Relaxed structures from a DFT study of O on As's site at the As core of the perfect 60° dislocation in GaAs (F-43m)

They can include metastable forms and reference structures, such as a clean host or a free molecule. Learned potentials proposed many of the starting structures, and made any amorphous part.

The defect in the dipole's cell (As287Ga288O, charge -1), relaxed in r2SCAN:
576
Lattice="18.9511 -19.7375 -0.8986 22.6495 19.7375 0.508 0 0 16.0337" pbc="T T T"
As 24.833 -0.436 -0.215
As 23.02 -3.718 0.029
Ga 18.334 -2.881 0.022
Ga 25.324 -2.875 0.027
As 16.091 -3.738 0.117
As 20.652 -16.872 0.201
Ga 23.045 -16.064 0.212
As 23.199 -13.588 0.235
As 25.613 -10.304 0.236
Ga 20.933 -9.463 0.225
As 20.876 -7 0.173
As 27.956 -6.933 0.216
Ga 16.262 -6.179 0.235
Ga 23.184 -6.184 0.151
As 30.333 -3.439 0.196
Ga 16.131 -16.032 0.26
As 16.279 -13.576 0.32
Ga 25.567 -12.805 0.254
Ga 18.587 -12.744 0.261
As 18.625 -10.286 0.267
Ga 27.953 -9.457 0.28
Ga 30.294 -5.998 0.279
Ga 14.069 -9.47 0.379
As 14.008 -7.051 0.381
As 11.778 -10.259 0.51
Ga 11.608 -2.985 0.482
Ga 32.868 -2.734 0.494
As 11.036 -0.614 0.573
As 7.148 -7.03 0.715
Ga 9.437 -6.273 0.65
As 40.411 -0.438 0.651
As 33.5 -0.312 0.735
Ga 35.911 0.457 0.686
As 9.399 -3.875 0.792
As 36.464 2.881 0.831
Ga 5.106 -2.886 0.853
As 5.559 -0.474 1.028
Ga 1.188 0.432 1.037
Ga 32.143 3.982 1.005
Ga 34.443 7.07 0.956
As 29.907 3.12 1.142
As 32.134 6.371 1.056
Ga 7.984 0.068 1.198
As 8.819 2.545 1.19
Ga 27.566 7.088 1.237
Ga 29.814 10.302 1.156
Ga 11.352 3.379 1.317
As 11.319 5.956 1.279
Ga 13.65 6.904 1.342
As 13.653 9.432 1.285
As 27.523 9.507 1.251
Ga 22.969 10.282 1.347
Ga 25.309 13.582 1.327
Ga 25.453 3.748 1.415
As 18.417 6.158 1.415
As 25.32 6.194 1.352
Ga 20.718 6.987 1.406
As 20.667 9.446 1.376
Ga 15.995 10.268 1.353
As 23.008 12.734 1.372
As 16.052 12.758 1.355
Ga 18.41 13.559 1.393
As 25.448 16.024 1.4
As 16.284 2.836 1.482
As 23.221 2.861 1.512
Ga 18.575 3.692 1.503
As 18.6 16.025 1.451
Ga 20.974 16.864 1.454
As 14.502 -0.494 1.721
Ga 16.73 0.388 1.721
Ga 23.632 0.421 1.746
As 21.38 -0.443 1.774
As 28.28 -0.356 1.78
As 19.523 -3.718 2.047
Ga 21.8 -2.887 2.005
As 26.605 -3.663 2.075
Ga 14.931 -2.905 2.114
Ga 28.948 -2.772 2.129
Ga 30.272 0.913 2.066
Ga 19.549 -16.032 2.216
Ga 22.051 -12.753 2.237
As 22.097 -10.283 2.231
Ga 24.43 -9.475 2.229
As 17.419 -7.007 2.236
As 24.392 -6.994 2.171
Ga 19.7 -6.174 2.17
Ga 26.716 -6.146 2.196
As 17.205 -16.882 2.251
As 19.715 -13.571 2.258
Ga 15.185 -12.719 2.34
As 29.119 -10.331 2.303
Ga 17.485 -9.454 2.277
As 31.47 -6.891 2.314
As 15.199 -10.285 2.371
Ga 12.877 -6.267 2.406
As 12.762 -3.868 2.417
Ga 10.628 -9.477 2.534
Ga 33.845 -6.12 2.455
As 34.003 -3.633 2.505
As 10.6 -7.074 2.594
Ga 36.438 -2.855 2.564
Ga 6.068 -6.167 2.735
As 36.96 -0.424 2.68
Ga 39.347 0.423 2.668
As 6.12 -3.742 2.842
Ga 8.345 -2.768 2.772
Ga 32.573 0.741 2.783
O 8.326 -0.837 2.859
Ga 35.466 3.807 2.856
As 35.539 6.232 2.938
As 2.245 -0.428 3.034
As 33.176 3.097 2.977
Ga 4.654 0.354 3.129
As 5.227 2.806 3.101
Ga 7.685 3.569 3.117
Ga 30.999 7.133 3.083
As 30.962 9.534 3.138
Ga 28.765 3.916 3.164
As 7.774 6.072 3.163
As 28.722 6.323 3.223
Ga 10.145 6.874 3.245
As 24.116 9.465 3.344
Ga 12.485 10.313 3.266
Ga 26.396 10.325 3.27
As 26.42 12.758 3.314
As 12.746 2.733 3.376
As 26.605 2.918 3.426
Ga 15.046 3.661 3.446
As 14.903 6.14 3.368
As 21.892 6.166 3.416
Ga 17.224 6.98 3.405
Ga 24.169 7.017 3.361
As 17.183 9.454 3.366
Ga 19.509 10.272 3.38
As 19.559 12.735 3.395
Ga 21.887 13.567 3.388
As 22.067 16.022 3.449
Ga 24.4 16.886 3.429
As 19.785 2.861 3.536
Ga 22.054 3.71 3.501
As 11.254 -0.774 3.569
Ga 13.332 0.323 3.714
Ga 20.194 0.414 3.747
Ga 27.05 0.501 3.732
As 17.945 -0.442 3.773
As 24.833 -0.434 3.795
As 23.021 -3.716 4.038
Ga 18.35 -2.879 4.039
Ga 25.325 -2.874 4.037
As 16.11 -3.745 4.121
As 20.658 -16.874 4.208
Ga 23.055 -16.057 4.195
As 23.2 -13.583 4.238
As 25.613 -10.302 4.243
Ga 20.933 -9.461 4.234
As 20.877 -6.999 4.182
As 27.956 -6.931 4.225
Ga 16.269 -6.186 4.244
Ga 23.185 -6.183 4.16
As 30.331 -3.438 4.204
Ga 16.129 -16.03 4.269
As 16.278 -13.575 4.33
Ga 25.568 -12.801 4.257
Ga 18.586 -12.742 4.269
As 18.625 -10.284 4.276
Ga 27.953 -9.454 4.288
Ga 30.294 -5.997 4.288
Ga 14.071 -9.469 4.394
As 14.013 -7.051 4.399
Ga 11.641 -2.977 4.425
As 11.778 -10.257 4.511
Ga 32.867 -2.734 4.503
Ga 9.185 0.113 4.471
Ga 9.43 -6.23 4.577
As 7.151 -7.016 4.715
As 9.405 -3.814 4.676
As 40.411 -0.436 4.665
As 33.497 -0.312 4.744
Ga 35.908 0.457 4.696
As 36.462 2.881 4.84
Ga 5.093 -2.814 4.857
As 5.887 -0.526 5.001
Ga 1.191 0.425 5.045
As 8.968 2.632 5.03
Ga 32.142 3.983 5.013
Ga 34.443 7.072 4.963
As 32.133 6.372 5.063
As 29.906 3.12 5.15
Ga 27.568 7.093 5.245
Ga 29.818 10.313 5.161
Ga 11.392 3.496 5.282
As 11.344 6.026 5.275
Ga 13.673 6.935 5.348
As 13.663 9.452 5.292
As 27.527 9.514 5.258
Ga 25.314 13.584 5.337
Ga 25.454 3.751 5.424
As 18.419 6.162 5.425
As 25.322 6.197 5.361
Ga 20.721 6.99 5.416
As 20.668 9.449 5.385
Ga 16.004 10.279 5.363
Ga 22.971 10.284 5.356
As 23.013 12.735 5.381
As 16.056 12.766 5.365
Ga 18.415 13.564 5.404
As 25.459 16.021 5.413
As 16.291 2.846 5.5
As 23.223 2.863 5.522
Ga 18.583 3.698 5.518
As 18.604 16.028 5.463
Ga 20.978 16.867 5.468
As 14.551 -0.507 5.723
As 21.388 -0.443 5.793
As 28.279 -0.355 5.79
Ga 16.766 0.407 5.75
Ga 23.638 0.423 5.761
Ga 21.807 -2.887 6.019
As 19.532 -3.721 6.061
As 26.605 -3.662 6.085
Ga 14.943 -2.928 6.11
Ga 28.947 -2.772 6.138
Ga 30.27 0.915 6.077
Ga 19.55 -16.029 6.216
Ga 22.051 -12.751 6.24
As 22.098 -10.282 6.239
Ga 24.43 -9.474 6.237
As 17.422 -7.009 6.248
As 24.392 -6.993 6.18
Ga 19.704 -6.177 6.182
Ga 26.716 -6.146 6.206
As 17.205 -16.879 6.26
As 19.715 -13.568 6.265
Ga 15.186 -12.719 6.35
As 29.119 -10.33 6.312
Ga 17.486 -9.455 6.287
As 31.47 -6.891 6.323
As 15.199 -10.285 6.384
Ga 12.861 -6.237 6.409
As 12.745 -3.825 6.407
Ga 10.623 -9.449 6.519
Ga 33.845 -6.119 6.465
As 34.002 -3.632 6.514
As 10.578 -7.037 6.556
Ga 36.437 -2.854 6.574
Ga 6.064 -6.186 6.749
As 36.957 -0.422 6.69
Ga 39.343 0.425 6.676
As 6.131 -3.766 6.817
Ga 8.425 -3.031 6.77
Ga 32.571 0.742 6.792
As 9.087 -0.674 6.89
Ga 4.728 0.341 6.941
Ga 35.466 3.808 6.864
As 35.539 6.233 6.944
As 2.295 -0.433 7.021
As 33.176 3.097 6.985
As 5.244 2.795 7.072
Ga 7.712 3.49 7.062
As 7.79 6.027 7.135
Ga 31.001 7.138 7.089
As 30.963 9.54 7.143
Ga 28.766 3.917 7.173
As 28.723 6.325 7.231
As 12.692 2.72 7.344
Ga 10.144 6.875 7.252
Ga 12.486 10.313 7.276
Ga 26.393 10.316 7.28
As 26.418 12.746 7.324
As 26.606 2.919 7.435
As 14.892 6.126 7.377
As 21.89 6.164 7.426
Ga 17.215 6.97 7.416
Ga 24.167 7.014 7.37
As 17.18 9.448 7.375
As 24.113 9.461 7.352
Ga 19.507 10.268 7.39
As 19.562 12.733 7.404
Ga 21.891 13.566 7.396
Ga 24.413 16.887 7.431
Ga 13.164 0.255 7.55
As 19.785 2.859 7.549
Ga 15.009 3.638 7.455
Ga 22.053 3.708 7.512
As 22.077 16.022 7.46
Ga 27.051 0.501 7.744
As 17.944 -0.444 7.796
As 24.835 -0.435 7.809
Ga 20.195 0.413 7.766
Ga 18.346 -2.885 8.045
Ga 25.326 -2.875 8.049
As 16.103 -3.746 8.134
As 23.024 -3.72 8.052
As 20.668 -16.872 8.203
Ga 23.066 -16.063 8.178
As 23.206 -13.59 8.234
Ga 25.578 -12.824 8.241
As 25.618 -10.317 8.241
Ga 20.934 -9.463 8.243
As 20.877 -7 8.194
As 27.956 -6.933 8.234
Ga 23.187 -6.188 8.173
As 30.331 -3.439 8.213
Ga 16.129 -16.027 8.277
As 16.278 -13.572 8.341
Ga 18.587 -12.741 8.278
As 18.625 -10.284 8.287
Ga 27.954 -9.457 8.297
Ga 16.263 -6.186 8.252
Ga 30.294 -5.998 8.297
As 11.095 -0.664 8.326
Ga 14.064 -9.459 8.399
As 14 -7.038 8.402
Ga 11.628 -3.019 8.433
As 11.77 -10.243 8.503
Ga 32.865 -2.734 8.512
Ga 9.455 -6.332 8.618
As 7.151 -7.04 8.727
As 9.437 -3.951 8.729
As 40.425 -0.437 8.661
Ga 35.905 0.46 8.705
As 33.495 -0.31 8.753
As 36.461 2.886 8.85
Ga 5.171 -2.865 8.86
As 5.74 -0.455 9.018
Ga 8.191 0.33 8.961
Ga 1.211 0.429 9.022
Ga 32.142 3.984 9.021
Ga 34.44 7.082 8.963
As 8.861 2.736 9.134
As 32.133 6.374 9.07
As 29.908 3.12 9.158
Ga 29.811 10.294 9.172
Ga 11.378 3.448 9.304
As 11.326 5.998 9.283
Ga 27.565 7.084 9.254
As 13.658 9.443 9.301
As 27.521 9.501 9.268
Ga 25.324 13.592 9.344
Ga 25.452 3.746 9.434
As 18.412 6.153 9.434
As 25.318 6.191 9.37
Ga 13.658 6.921 9.356
Ga 20.715 6.985 9.425
As 20.668 9.446 9.394
Ga 15.999 10.273 9.37
Ga 22.971 10.285 9.364
As 23.019 12.739 9.39
As 16.055 12.762 9.373
Ga 18.414 13.561 9.411
As 25.494 16.039 9.416
As 16.266 2.836 9.506
As 23.22 2.859 9.532
Ga 18.565 3.687 9.525
As 18.605 16.026 9.47
Ga 20.98 16.866 9.471
As 14.448 -0.526 9.657
Ga 16.684 0.388 9.735
As 21.382 -0.446 9.808
As 28.282 -0.357 9.798
Ga 23.634 0.42 9.773
Ga 21.801 -2.891 10.027
As 19.523 -3.721 10.072
As 26.608 -3.666 10.095
Ga 14.922 -2.922 10.118
Ga 28.949 -2.774 10.148
Ga 30.272 0.915 10.087
Ga 19.557 -16.031 10.217
Ga 22.059 -12.758 10.245
As 22.101 -10.289 10.246
Ga 24.438 -9.494 10.245
As 24.397 -7.007 10.189
Ga 19.698 -6.177 10.191
Ga 26.717 -6.15 10.216
As 17.211 -16.881 10.262
As 19.721 -13.57 10.27
As 29.12 -10.332 10.322
Ga 17.481 -9.453 10.297
As 17.413 -7.006 10.259
As 31.47 -6.892 10.331
Ga 15.181 -12.712 10.358
As 15.191 -10.276 10.392
Ga 12.859 -6.246 10.43
As 12.732 -3.835 10.425
Ga 10.633 -9.492 10.544
Ga 33.844 -6.121 10.473
As 34.002 -3.634 10.521
As 10.598 -7.095 10.597
Ga 36.436 -2.854 10.579
As 36.963 -0.423 10.692
Ga 39.351 0.424 10.672
Ga 6.066 -6.202 10.758
Ga 8.443 -3.077 10.789
Ga 32.573 0.744 10.803
As 6.143 -3.776 10.852
Ga 35.464 3.819 10.872
As 2.267 -0.423 11.025
Ga 4.66 0.416 11.018
As 33.176 3.101 10.994
As 35.533 6.246 10.951
As 9.018 -0.709 11.062
As 5.223 2.844 11.098
Ga 7.671 3.594 11.14
Ga 30.999 7.13 11.099
Ga 28.766 3.912 11.181
As 7.772 6.087 11.174
As 28.722 6.319 11.24
As 30.963 9.529 11.154
Ga 10.147 6.872 11.267
Ga 12.484 10.311 11.285
Ga 26.39 10.311 11.288
As 26.416 12.743 11.333
As 12.676 2.7 11.363
As 26.606 2.915 11.443
As 14.882 6.119 11.386
As 21.886 6.159 11.434
Ga 17.208 6.964 11.424
Ga 24.163 7.009 11.378
As 17.176 9.443 11.384
As 24.11 9.457 11.361
Ga 19.504 10.265 11.398
As 19.561 12.731 11.412
Ga 21.89 13.566 11.402
Ga 24.422 16.885 11.432
Ga 14.993 3.632 11.467
Ga 22.044 3.702 11.519
As 22.082 16.022 11.463
Ga 13.142 0.233 11.554
As 19.772 2.854 11.556
As 17.893 -0.445 11.79
As 24.837 -0.438 11.815
Ga 20.157 0.406 11.764
Ga 27.053 0.499 11.751
As 16.083 -3.74 12.146
As 23.023 -3.723 12.056
Ga 18.327 -2.882 12.052
Ga 25.326 -2.878 12.055
As 20.655 -16.869 12.218
Ga 23.043 -16.047 12.211
Ga 20.935 -9.468 12.25
As 20.877 -7.004 12.199
As 27.957 -6.937 12.244
Ga 23.186 -6.191 12.176
As 30.333 -3.44 12.222
Ga 16.133 -16.031 12.281
As 16.28 -13.575 12.343
As 23.2 -13.58 12.256
Ga 25.575 -12.82 12.292
Ga 18.589 -12.744 12.284
As 18.625 -10.286 12.292
As 25.617 -10.316 12.269
Ga 27.955 -9.463 12.311
Ga 16.255 -6.181 12.264
Ga 30.294 -6.001 12.306
Ga 14.06 -9.455 12.414
As 13.992 -7.031 12.427
As 11.079 -0.638 12.419
As 11.771 -10.25 12.538
Ga 11.618 -3.004 12.454
Ga 32.867 -2.734 12.519
Ga 9.46 -6.351 12.638
As 7.151 -7.045 12.739
As 40.413 -0.437 12.667
Ga 35.912 0.46 12.709
As 9.445 -3.974 12.755
As 33.501 -0.311 12.76
Ga 5.148 -2.869 12.883
As 36.464 2.886 12.852
As 5.656 -0.452 13.047
Ga 1.188 0.435 13.034
Ga 32.143 3.983 13.031
Ga 34.442 7.077 12.985
Ga 8.075 0.294 13.08
As 32.133 6.373 13.081
As 8.824 2.704 13.155
As 29.908 3.119 13.168
Ga 29.81 10.29 13.181
Ga 11.352 3.42 13.326
As 11.319 5.98 13.297
Ga 27.564 7.082 13.262
As 13.654 9.436 13.31
As 27.519 9.499 13.276
Ga 25.452 3.745 13.44
As 18.407 6.149 13.443
As 25.318 6.189 13.378
Ga 13.65 6.911 13.367
Ga 20.711 6.982 13.433
As 20.665 9.443 13.402
Ga 15.995 10.268 13.379
Ga 22.968 10.282 13.373
As 23.014 12.736 13.398
As 16.053 12.759 13.38
Ga 18.411 13.559 13.418
Ga 25.319 13.587 13.354
As 25.48 16.034 13.426
As 16.255 2.832 13.516
As 23.22 2.858 13.537
Ga 18.557 3.682 13.534
As 18.602 16.025 13.474
Ga 20.978 16.865 13.474
As 14.403 -0.522 13.71
Ga 16.651 0.381 13.749
As 21.377 -0.447 13.798
As 28.283 -0.356 13.807
Ga 23.629 0.419 13.772
Ga 21.798 -2.892 14.029
As 19.52 -3.721 14.072
As 26.607 -3.664 14.102
Ga 14.909 -2.913 14.139
Ga 30.274 0.913 14.093
Ga 19.551 -16.032 14.236
As 24.393 -6.996 14.197
Ga 19.699 -6.177 14.195
Ga 26.716 -6.148 14.222
Ga 28.949 -2.773 14.155
As 17.207 -16.881 14.273
As 19.716 -13.571 14.282
Ga 22.052 -12.756 14.266
As 22.098 -10.286 14.258
As 29.118 -10.347 14.335
Ga 17.484 -9.454 14.303
Ga 24.43 -9.477 14.256
As 17.416 -7.006 14.264
As 31.469 -6.897 14.34
Ga 15.186 -12.721 14.363
As 15.198 -10.287 14.394
Ga 12.844 -6.223 14.451
Ga 33.843 -6.123 14.48
As 12.711 -3.807 14.463
As 34.002 -3.635 14.529
Ga 10.627 -9.469 14.572
As 10.581 -7.064 14.645
Ga 36.437 -2.855 14.586
As 36.963 -0.423 14.701
Ga 39.35 0.424 14.687
Ga 6.061 -6.195 14.764
Ga 8.445 -3.056 14.795
Ga 32.576 0.741 14.809
As 6.143 -3.774 14.863
Ga 35.468 3.808 14.88
As 2.226 -0.423 15.041
Ga 4.595 0.424 15.045
As 33.178 3.097 15.002
As 35.539 6.233 14.963
As 8.996 -0.708 15.126
As 5.202 2.834 15.118
Ga 31 7.132 15.109
Ga 7.675 3.504 15.197
Ga 28.765 3.915 15.19
As 7.775 6.029 15.21
As 28.722 6.322 15.249
As 30.962 9.533 15.165
Ga 10.14 6.848 15.286
Ga 12.481 10.304 15.294
Ga 26.391 10.312 15.296
As 26.414 12.743 15.342
As 12.673 2.679 15.383
As 14.881 6.116 15.395
As 21.888 6.161 15.441
Ga 17.207 6.964 15.433
Ga 24.165 7.011 15.385
As 17.175 9.442 15.391
As 24.11 9.458 15.369
Ga 19.503 10.265 15.406
As 19.557 12.73 15.419
Ga 21.885 13.564 15.411
Ga 24.402 16.882 15.441
As 26.605 2.917 15.451
Ga 14.987 3.627 15.48
Ga 22.049 3.705 15.524
As 22.067 16.02 15.47
As 19.78 2.856 15.559
Ga 13.132 0.209 15.676
As 17.918 -0.445 15.78
Ga 20.174 0.408 15.761
Ga 27.05 0.5 15.757
